Compound & System & Method & Remark & Result \\
\hline
substrate-free Hf$_{0.5}$Zr$_{0.5}$O$_{2}$ film 6 cation layers thick, cut parallel to the (100) plane of the monoclinic P21/c crystal & hafnium and zirconium in alternating planes, 1 × (replacement of 3 O with 2 N) on each side per 27 Å² surface cell & r2SCAN+rVV10 & not checked against measurements & ECN of cation layer 1 from each surface, averaged over the two sides 4.6; ECN of cation layer 2 from each surface, averaged over the two sides 6.6; ECN of cation layer 3 from each surface, averaged over the two sides 6.8 \\
reaction AlH2(hfac)* → AlH(hfac)* + H* on Ru(0001) & hfac: hexafluoroacetylacetonate & optB88-vdW//rev-vdW-DF2 & this method puts whole depositions too far uphill & reaction energy E$_{rxn}$, non-interacting separate adsorbates -0.15 eV \\
gas-phase ligand exchange Pt(acac)2 + Al(CH3)3 → Pt(acac)(CH3) + Al(acac)(CH3)2 & acac: acetylacetonate & r2SCAN-D4//ωB97X-D3(BJ) & not checked against measurements & enthalpy of reaction at 298 K -47.2 kJ/mol \\
GeH(SiH$_{3}$)$_{2}$-GeH$_{3}$ + H$_{2}$O$_{2}$ reaction in water (Ge-Ge bond oxidation, SiGe cluster model) & one-step oxidation, [etchant] = 1 M, 3 extra explicit H2O & ωB97M-V/C-PCM//B3LYP-D4 & this method missed its lab check; probably too high, as this functional overestimates saddles with a long O-O bond & Gibbs energy of the transition state relative to the separated reactants (2 Ge-O bonds form, Ge-Ge breaks, O-O breaks and 4 H transfers, 25 °C) 182.1 kJ/mol \\
baddeleyite-type hafnium dioxide & sodium dopant on a hafnium site (Na$_\text{Hf}$), total magnetic moment 1 μB for q = 0 and 0 μB for q = -1, metastable configuration at q = 0 & DD-r2SCAN & such barriers missed their lab check, and real ones can be far lower & classical electron-capture energy barrier from the crossing of the configuration-coordinate curves, initial charge 0 2.49 eV \\
beryllium–yttrium neutral-atom pair in isolation & lowest electronic state found, relative to the separated-atom limit & scalar-relativistic ωB97M-V & not checked against measurements & interaction energy at a separation of 1.4 Å 8.373 eV; interaction energy at a separation of 1.5 Å 6.209 eV; interaction energy at a separation of 1.6 Å 4.716 eV; interaction energy at a separation of 1.8 Å 2.646 eV; interaction energy at a separation of 2 Å 1.235 eV; interaction energy at a separation of 2.2 Å 0.432 eV \\
hydrogenated amorphous SiCN with 39 atomic percent hydrogen (simulated as Si$_{36}$N$_{22}$C$_{28}$H$_{54}$) & reaction Si-CH3 + HCl → Si-Cl + CH4 of one molecule with one Si-CH3 bond, scission of one 1.87 Å bond chosen for its low-lying transition state, with 1 N and 3 C around the attacked silicon and 3 H and 1 Si around the leaving carbon, whose other bonds lie 111°, 111° and 112° from it & r2SCAN+rVV10 & not checked against measurements; the glass is a bond-switching model & initial-state energy (molecule next to the bond) referenced to the free gas and the bare glass -0.28 eV \\
amorphous SiO2 with 4.1 OH per nm² & band of the twist of CH2 bonded to two C (one mode per cell) at the reacting site after the step O-H* + Si(nPr)Cl3 → O-Si(nPr)Cl2* + HCl, 1.5 nm² cell & DFT (PBEsol) & such values missed their lab check in r2SCAN+rVV10; one small patch, and a learned potential made the glass; the product may have lower forms & vibrational frequency in the harmonic approximation 1272 cm⁻¹ \\
SiHCl$_{3}$* → SiCl$_{3}$* + H* on O-precovered, Si-terminated tetragonal MoSi$_{2}$(112) (12.1 O/nm²) & slab cell with a surface area of 1.24 nm² & harmonic transition-state theory on optB88-vdW//rev-vdW-DF2 & the same calculation in rev-vdW-DF2 missed its lab check on clean surfaces' barriers; the layer has a lower arrangement that the search missed; the surface itself rearranges; may include a further rebuilding of the surface; only an estimate, as no saddle converged & log10 of the reactive uptake coefficient at 300 °C, excluding site blocking by the layer -7.0 \\
gaseous SnMe(vinyl) & name: methyl(vinyl)tin & ωB97X-D3(BJ) & - & zero-point energy 2.087 eV \\
hydrogen interstitial (H_i) in amorphous In-Ga oxide with In:Ga = 2:1 & structure 4, 180 atoms per cell & HSE06 + transition-state theory with r2SCAN prefactors & a learned potential made the glass; the activation energy is too high, to judge by measurements & activation energy for defect diffusion (charge +1, 100–400 °C) 1.20 eV; base-10 logarithm of the diffusivity prefactor D$_{0}$ in cm²/s in the +1 charge state, 100–400 °C -1.9 \\
F/NH-terminated β-Si$_{3}$N$_{4}$(0001) surface (6.0 F and 6.0 NH per nm²) after replacement of 2.7 N atoms per nm² with 3 F each & removal of one surface atom as SiF4(g), 1.50 nm² slab cell & HSE06//r2SCAN+rVV10 & not checked against measurements; a rebuilt layer, which a real surface needn't reach; an upper bound; this coverage is unstable against its neighbours, or a lower structure was missed & energy required for removal at the least strongly held site found, any ligands being taken from the surface 2.20 eV \\
4H-carborundum & fluorine–nitrogen complex (F$_\text{i}$–N$_\text{C}$), 4H polytype, charge +1, spin 1/2, on the quasi-cubic site of C, about Cs symmetry, nucleus: Si with 4 C at 1.87 to 1.88 Å, 3.94 Å from the atom with the most spin, mean of 2 alike & PBEsol on HSE06 geometries & this charge is never the stable one & net unpaired spin inside the atomic Voronoi polyhedron 0.008 electrons \\
hexagonal wurtzite AlN with a cation-site Mg fraction of 4.17% and an anion-site O fraction of 4.17% & no applied stress, one SQS realization with cell contents Al$_{46}$Mg$_{2}$N$_{46}$O$_{2}$ & r2SCAN+rVV10 & - & mean Z* of O normal to the c axis -2.19 e; Z*$_{33}$(O), mean, with axis 3 along c -2.50 e \\
Si(111), with one H on each top Si atom & etch step (*Si)GeF3 + HF(g) + H2O(g) → *SiH + GeF4(g) + H2O(g) (HF breaking the last Ge-Si back bond, with H2O as the proton's relay), 1.15 nm² cell & transition-state theory on rev-vdW-DF2//r2SCAN+rVV10 & r2SCAN+rVV10 missed its lab check on barriers & log10 k$_{ads}$→TS (s⁻¹) at 25 °C, adsorbed state as reactant -19.1; log10 k$_{ads}$→TS (s⁻¹) at 250 °C, adsorbed state as reactant -6.2; log10 k$_{ads}$→TS (s⁻¹) at 600 °C, adsorbed state as reactant 0.7 \\
gas-phase ion-pair formation e⁻ + PMe2(NEt2) → PMe2⁻ + NEt2⁺ (rearranged) + e⁻ & - & PBE0-D3(BJ)//ωB97X-D3(BJ) & not checked against measurements & 0 K thermochemical limit for the reaction 7.45 eV \\
Ti-decorated Σ5 (310)[001] symmetric tilt grain boundary in bcc Mo & substitutional at Mo site, 6.37 solute atoms/nm² & LAK + Landauer transport & the same calculation in r2SCAN missed its lab check on pure metals' clean boundaries; the solute hardly binds there; the solute's site lies off the boundary plane; may not be converged & solute-induced increase in specific grain boundary resistance 0.302 fΩ m²; ASR (area-specific resistance) 1.01 fΩ m²; 1 − T̄ (T̄ = mean electron transmission probability) 54.4 %; area-normalized Landauer conductance 0.5407 ×10¹⁵ S/m² \\
InGaZnO$_{4}$ quenched into the amorphous state at 270 K ps⁻¹ & In atom (with a share of the trapped electrons; neighbours O at 2.09, 2.22, 2.27, 2.39 and 2.43 Å; nearest metal In at 2.84 Å; 3.17 Å from the defect) at interstitial H (charge -1; as a hydroxyl; nearest metals Ga at 2.3 Å, Ga at 2.3 Å, Zn at 2.4 Å, Zn at 2.5 Å and In at 3.2 Å) & HSE06 ΔSCF on r2SCAN geometries & not checked against measurements; a learned potential made the glass; metals trap two of the electrons, and in HSE06 such forms are almost never as stable as charge +1; includes a lasting rearrangement of the glass; without the cell's charged background, about 0.2 eV higher per unit of positive charge & In 3d core-level shift (CLS) from the mean In binding energy in the pristine film -0.31 eV \\
gas-phase reaction Cu(acac)2 → Cu(acac) + acac & acac: acetylacetonate & optB88-vdW//PBE0-D3(BJ) & not checked against measurements & reaction enthalpy at 298 K 289.8 kJ/mol \\
amorphous mixed oxide of indium, gallium and zinc in the atomic proportions 1:1:2 & O atom (neighbours Ga at 1.83 Å (which has 3 O), Ga at 1.84 Å (4 O), Zn at 2.05 Å (4 O); 3.64 Å from the defect) at an O vacancy (charge +1; the missing O was bonded to 1 In, 1 Ga and 2 Zn; nearest metals Zn at 2.2 Å, Ga at 2.3 Å, In at 2.5 Å, Zn at 2.7 Å and Zn at 2.9 Å) & DFT (r2SCAN) & not checked against measurements; a learned potential made the glass; this form is never the stable one in HSE06 & A$_{iso}$(¹⁷O) -61.0 MHz; ¹⁷O hyperfine principal value (smallest in magnitude) -44.3 MHz; principal ¹⁷O hyperfine coupling constant of intermediate magnitude -44.6 MHz; principal ¹⁷O HFCC (largest in magnitude) -94.2 MHz \\
amorphous mixed oxide of indium, gallium and zinc in the atomic proportions 4:2:3 & O atom (of a hydroxyl; neighbours Zn at 2.02 Å (which has 4 O), Zn at 2.05 Å (4 O), In at 2.30 Å (6 O); H at 0.993 Å; 0.99 Å from the defect) at interstitial H (charge +1; as a hydroxyl; nearest metals Zn at 2.3 Å, Zn at 2.4 Å, In at 2.7 Å, In at 2.8 Å and Ga at 2.9 Å), 1 eV broadening, energies calibrated against the measured ZnO peak & LAK with a full core hole on r2SCAN geometries & such values missed their lab check; a learned potential made the glass; the structure isn't a minimum in HSE06; includes a lasting rearrangement of the glass & O K-edge onset energy (σ = 0.25 Mb) 533.65 eV; centre of gravity of the oxygen K-edge X-ray absorption spectrum over 528–548 eV 539.36 eV; O K-edge NEXAFS peak energy (sole peak) 538.9 eV \\
germanium–yttrium neutral-atom pair in isolation & lowest electronic state found, relative to the separated-atom limit & scalar-relativistic r2SCAN & not checked against measurements & interaction energy at a separation of 1.3 Å 42.68 eV; interaction energy at a separation of 1.4 Å 27.79 eV; interaction energy at a separation of 1.5 Å 17.89 eV; interaction energy at a separation of 1.6 Å 11.26 eV; interaction energy at a separation of 1.8 Å 3.631 eV; interaction energy at a separation of 2 Å 0.004 eV \\
gas-phase reaction HfCpEt3 → HfCpHEt2 + C2H4 & - & transition-state theory on ωB97M(2)//ωB97M-V & not checked against measurements; the saddle lies below the separated products & log10 of the high-pressure-limit rate constant in s⁻¹ at 200 °C -0.6; log10 of the high-pressure-limit rate constant in s⁻¹ at 300 °C 1.6; log10 of the high-pressure-limit rate constant in s⁻¹ at 400 °C 3.2 \\
bromine–palladium neutral-atom pair in isolation & lowest electronic state found, relative to the separated-atom limit & scalar-relativistic Hartree-Fock & not checked against measurements & interaction energy at a separation of 0.3 Å 9827.7 eV; interaction energy at a separation of 0.35 Å 6605.2 eV; interaction energy at a separation of 0.4 Å 4674.3 eV; interaction energy at a separation of 0.45 Å 3321.1 eV; interaction energy at a separation of 0.5 Å 2365.8 eV; interaction energy at a separation of 0.6 Å 1300.4 eV \\